With GGA-PBEsol, we obtain for tetragonal RbKCaH4 (rubidium potassium calcium hydride) in I4mm (+3.6% shear, axes [001] and [100]) an E(ε) − E(0) of 0.929 meV per atom and a stress in shear of 0.418 GPa. With SevenNet-0 (machine-learned potential), we obtain for open-framework Si (Si24) (+3.38% shear, axes [010] and [001]) an E(ε) − E(0) of 1.688 meV per atom and a stress in shear of 0.726 GPa. With GGA-PBEsol, we obtain for rhombohedral AlGa3N3P in R3m (ε_biax = -1% in the (0001) plane) an E(ε) − E(0) of 2.912 meV per atom and a direction-averaged in-plane stress σip (positive for tension) of -3.504 GPa. Calculations on rhombohedral ordered SnS0.2Se0.6Te0.2 in R3m (-0.75% [0001] uniaxial strain) with GGA-PBEsol yield an E(ε) − E(0) of 0.257 meV per atom and a tension-positive uniaxial stress of -0.382 GPa. With OFR2, we obtain for trigonal LaCu2InO4 (lanthanum copper indium oxide) in P-3m1 (ε_biax = -1.5% in the (0001) plane) an E(ε) − E(0) of 3.339 meV per atom and a direction-averaged in-plane stress σip (positive for tension) of -2.438 GPa. Calculations on 2H-SiC in P6_3mc (+1% uniaxial deformation along [11-20], cell otherwise fixed) with GGA-PBEsol yield an E(ε) − E(0) of 1.526 meV per atom and a tension-positive uniaxial stress of 4.908 GPa. Calculations on BaSr3Mg2As4 in Cm (+1.5% uniaxial strain along [001], other dimensions held) with GGA-PBEsol yield an E(ε) − E(0) of 1.247 meV per atom and a tension-positive uniaxial stress of 0.911 GPa. Calculations on tetragonal LaBaS2F in P4/nmm (+1% (100) biaxial strain, out-of-plane dimension fixed) with PET-OMat-S (machine-learned potential) yield an E(ε) − E(0) of 1.894 meV per atom and a direction-averaged in-plane stress σip (positive for tension) of 1.121 GPa. Calculations on monoclinic ZnSiPSb in Cc (ε_biax = +0.75% in the (001) plane) with CHGNet 0.3.0 (machine-learned potential) yield an E(ε) − E(0) of 0.372 meV per atom and a direction-averaged in-plane stress σip (positive for tension) of 0.304 GPa. Calculations on zinc-blende GaN (+3% (110) biaxial strain, out-of-plane dimension fixed) with r2SCAN meta-GGA yield an E(ε) − E(0) of 28.71 meV per atom and a direction-averaged in-plane stress σip (positive for tension) of 12.69 GPa. With GGA-PBEsol, we obtain for orthorhombic ordered Cd0.25Hg0.75Te in Amm2 (+5.4% shear, axes [001] and [100]) an E(ε) − E(0) of 6.179 meV per atom and a stress in shear of 1.090 GPa. Calculations on NaSr2AcTe2Se2 in P2/m (+3% uniaxial strain along [010], other dimensions held) with PET-OMat-S (machine-learned potential) yield an E(ε) − E(0) of 6.225 meV per atom and a tension-positive uniaxial stress of 1.881 GPa. Calculations on tetragonal Li2CdI4 (lithium cadmium iodide) in P-42m (+2.4% (001) biaxial strain, out-of-plane dimension fixed) with r2SCAN meta-GGA yield an E(ε) − E(0) of 3.036 meV per atom and a direction-averaged in-plane stress σip (positive for tension) of 0.509 GPa. With r2SCAN meta-GGA, we obtain for CsRbTe in P4/nmm (+3% biaxial strain in the (001) plane, other dimensions held) an E(ε) − E(0) of 7.845 meV per atom and a direction-averaged in-plane stress σip (positive for tension) of 0.706 GPa. Calculations on trigonal Rb2LiRhBr6 (rubidium lithium rhodium bromide) in P-3m1 (+3% [11-20] uniaxial strain) with GGA-PBEsol yield an E(ε) − E(0) of 1.617 meV per atom and a tension-positive uniaxial stress of 0.551 GPa. With DFT-LDA, we obtain for tetragonal ordered Ga0.5Al0.5P in P-4m2 (+4.5% shear, axes [100] and [001]) an E(ε) − E(0) of 8.188 meV per atom and a stress in shear of 2.929 GPa. With DFT-LDA, we obtain for tetragonal zircon VBiO4 (ε_biax = +0.75% in the (001) plane) an E(ε) − E(0) of 0.899 meV per atom and a direction-averaged in-plane stress σip (positive for tension) of 1.589 GPa. Calculations on monoclinic Bi2Se3 (bismuth selenide) in P2_1/m (ε_biax = -1.5% in the (100) plane) with GGA-PBEsol yield an E(ε) − E(0) of 2.658 meV per atom and a direction-averaged in-plane stress σip (positive for tension) of -0.945 GPa. Calculations on tetragonal CaCs2Cl2I2 in I4/mmm (+3% [100] uniaxial strain) with MACE-MPA-0 (machine-learned potential) yield an E(ε) − E(0) of 3.158 meV per atom and a tension-positive uniaxial stress of 0.772 GPa. With GGA-PBEsol, we obtain for monoclinic ordered Pb2CdS1.5Se1.5 in C2/m (+2.25% [010] uniaxial strain) an E(ε) − E(0) of 2.586 meV per atom and a tension-positive uniaxial stress of 1.470 GPa. Calculations on tetragonal IrPt4 intermetallic in I4/m (+2% uniaxial deformation along [110], cell otherwise fixed) with MACE-MPA-0 (machine-learned potential) yield an E(ε) − E(0) of 6.413 meV per atom and a tension-positive uniaxial stress of 6.414 GPa. Calculations on monoclinic BiIn2SbSe4 in P2/m (ε_biax = -0.8% in the (001) plane) with GGA-PBEsol yield an E(ε) − E(0) of 0.706 meV per atom and a direction-averaged in-plane stress σip (positive for tension) of -0.535 GPa. With PET-MAD-S 1.6 (machine-learned potential), we obtain for triclinic ordered Ge0.5SiSn0.5PbC2 in P1 (-0.5% [001] uniaxial strain) an E(ε) − E(0) of 0.245 meV per atom and a tension-positive uniaxial stress of -0.971 GPa. With r2SCAN+D3(BJ)-ATM, we obtain for monoclinic Sn3Si5GeC3 in Cm (ε_biax = -3% in the (001) plane) an E(ε) − E(0) of 27.80 meV per atom and a direction-averaged in-plane stress σip (positive for tension) of -8.514 GPa.